Simulation summary

formula & case & theory & remark & ¹⁷O quadrupole coupling constant (C_Q) [MHz] \\
\hline
a-InGaZnO4 model prepared by cooling at 270 K/ps & O atom (bonded to 2 In and 2 Zn; 3.94 Å from the defect) at interstitial H (charge +1; as a hydroxyl; nearest metals Ga at 2.4 Å, Zn at 2.4 Å, Zn at 2.6 Å, Zn at 2.9 Å and Zn at 3.2 Å) & HSE06 on r²SCAN geometries & such values missed their lab check; a learned potential made the glass & 3.33 \\